First-principles data

At the DD-PBE0 on HSE06 geometries level, Fe on Ga's site next to P on N's site in wurtzite GaN [P63mc] (charge 0, spin 5/2, about C3v symmetry, nucleus: Ga with 4 N at 1.96 to 1.97 Å, 5.54 Å from the atom with the most spin) (remark: the isotropic part lacks core polarization) shows a ⁶⁹Ga isotropic hyperfine coupling of -2.63 MHz and a dipolar hyperfine coupling T(⁶⁹Ga) (A∥ = A_iso + 2T) of 0.14 MHz.